orthorhombic Mg3FeSi2O8 (#26), uniaxial [010] strain of +0.75% | r2SCAN meta-GGA | net magnetic moment 0.29 μB per atom
NaZnVF6 (P42nm) | PBE+U | net magnetic moment 0.22 μB per atom